First-principles data

SevenNet-l3i5 (machine-learned potential) run on AlNbMn (#194) finished: formation enthalpy = -0.26 eV per atom
r²SCAN run on SrSb2SnO6 (#146) (remark: doubtful) finished: formation enthalpy = -1.81 eV per atom
r²SCAN run on ZrTi3Ta4Si4 (I4mm) finished: formation enthalpy = -0.59 eV per atom
r²SCAN run on La2Ni2AlSi (P4mm) finished: formation enthalpy = -0.60 eV per atom
HSE06 run on AgW4 (#87) (remark: doubtful: it includes the strain energy of another functional's geometry) finished: formation enthalpy = 0.57 eV per atom
GGA-PBEsol run on ZnLiKSe2 (#119) finished: formation enthalpy = -1.05 eV per atom
PET-OMat-S (machine-learned potential) run on Zn2IrSr (#160) finished: formation enthalpy = -0.30 eV per atom
HSE06 run on In2Pd (#225) finished: formation enthalpy = -0.54 eV per atom